First-principles data

Crystal & Case & Theory & Remark & Principal ³¹P hyperfine value (smallest in size) [MHz] & Principal ³¹P hyperfine value (middle in size) [MHz] & Principal ³¹P hyperfine value (largest in size) [MHz] \\
\hline
zinc-blende GaP & pair made of substitutional Cd on the Ga site and substitutional Zn on the Ga site, charge -1, spin 1/2, about Cs symmetry, nucleus: P with 4 Ga at 2.35 to 2.37 Å, 3.73 Å from the atom with the most spin, mean of 2 alike & HSE06 & the isotropic part lacks core polarization & 0.74 & 0.85 & 36.2 \\